crystal	functional	smallest bond length between Ta of the adsorbate and Si of the surface [Å]	shortest bond from adsorbate Ta to surface Ta [Å]	smallest bond length between Br of the adsorbate and Ta of the surface [Å]	largest Ta-Br bond length inside the adsorbate [Å]
TaBr2 on Si-terminated TaSi2(10-12)	rev-vdW-DF2	2.56	3.06	2.79	2.69